Calculated properties

## Al2NP in R3m, No. 160, (11-20) surface, film 3.5 angstroms in thickness
rSCAN results
ionization potential: 6.19 eV